Simulation summary

Within rev-vdW-DF2 on r2SCAN+rVV10 geometries, one Sc atom on a free-standing 1H-WS₂ sheet missing one complete WS_6 trigonal prism (remark: not checked against measurements; the empty opening is metastable; assumes that the spin changes freely; leaving the opening costs more) is found to have a barrier to cross the sheet from its landing position of 0.28 eV.

Within PBEsol on HSE06 geometries, Mn replacing Y in bixbyite Y₂O₃ (charge +1, spin 3/2, on the Y site with 6 O at a mean 2.28 Å, about S6 symmetry, nucleus: Mn with 6 O at 1.99 to 2.00 Å, part of the defect and with the most spin) (remark: transition-metal guests' couplings missed their lab check; the orbital term is left out, and may be large) is found to have a ⁵⁵Mn isotropic hyperfine coupling constant of -119 MHz and a ⁵⁵Mn dipolar HFC constant (A∥ − A_iso)/2 of 7.07 MHz.

Within DFT-r2SCAN, Bi diffusion via vacancies in Ru₂Al₃ (space group I4/mmm) (substituting for Al, as a complex with a vacant Al site) (remark: not checked against measurements; an upper bound; activation energies built on it missed their lab check) is found to have an activation energy for migration within the (001) plane of 1.96 eV, an upper bound on the migration barrier for three-dimensional diffusion of 4.21 eV and a maximum saddle-point energy of the dopant-moving jumps, with the lowest dopant–vacancy pair as zero of 1.08 eV.

Within HSE06 + one-dimensional multiphonon theory, Zn on Sn's site in rutile SnO2 (space group P42/mnm) (net spin 1 μB at charge -1 and 0 μB at charge -2) (remark: the carrier changes its orbital on the way; other routes probably dominate; depends on where the coupling is taken; such values missed their lab check badly, and real capture can be far faster) is found to have an electron trapping cross-section at 300 K, direct multiphonon mechanism, trap charge -1 before capture of 1.4e-21 cm², an electron trapping cross-section at 150 K, direct multiphonon mechanism, trap charge -1 before capture of 3.8e-22 cm², an electron trapping cross-section at 450 K, direct multiphonon mechanism, trap charge -1 before capture of 2.4e-21 cm², a direct multiphonon rate coefficient for electron capture at T = 300 K into the defect with initial charge q = -1 of 3.4e-14 cm³/s and an Eσ for electron capture near 300 K, initial charge state q = -1 of 0.04 eV.

A C atom (bonded to H and 2 C, and to Ti of the surface) of intact adsorbed MgCp2 on bare TiN(100) surface (surface coverage 0.86 nm⁻²) was studied in PBEsol ΔSCF on r2SCAN+rVV10 geometries (remark: not checked against measurements; partly dissociated, with a bond stretched by over 18%), where its core-level C 1s binding-energy shift (relative to C bonded to H, 2 C and Mg in gaseous MgCp2, after adding the adsorbate-free surface's work function) equals -2.38 eV.

Within LDA on r2SCAN+rVV10 geometries, a shorted capacitor of wurtzite ZnO (0001) between O-ended IrO2(101) electrodes (8 cation planes thick, rutile IrO2 strained to fit the film, abrupt single-domain model) (remark: the same calculation in r2SCAN+rVV10 missed its lab check; sensitive to spin; a band edge is near the Fermi level in r2SCAN+rVV10, so carriers may spill into the film; includes any change in the interface's bonding) is found to have a change in the interfacial barrier EC − EF on ferroelectric switching (P away from minus toward the electrode) of 0.61 eV.

Within PBEsol on HSE06 geometries, a pair made of Ge replacing Al and Ge replacing Al in AlN (charge state -1, total spin 1/2, point group approx. Cs) (remark: this charge is never the stable one) is found to have a total spin population on the Al atoms of 0.16 electrons, a total spin population on the Ge atoms of 0.34 electrons and a total spin population on the N atoms of 0.50 electrons.

The reaction GeH3CH3(g) → GeH2CH3* + H* (dissociative adsorption) at neighbouring atoms of two dimers in one row (bare Ge and bare Ge) on clean Ge(001)-2×1 (2.56 nm² cell) was studied in rev-vdW-DF2//r2SCAN+rVV10 (remark: not checked against measurements), where its E_ads before reaction (negative = bound) equals -0.45 eV and its reaction energy from separated reactants to product equals -1.20 eV.